formula & symmetry & method & result \\
\hline
CaSc2FeO6 & R-3 & DFT-PBEsol & DOS near E$_F$ (about ±0.2 eV) 0.550 states/eV per atom; spin polarisation of the electronic states near the Fermi level -100 %; maximum local spin moment 1.709 Bohr magnetons \\
CsAgF$_3$ & #140 & MS2 & DOS near E$_F$ (about ±0.2 eV) 0.219 states/eV per atom \\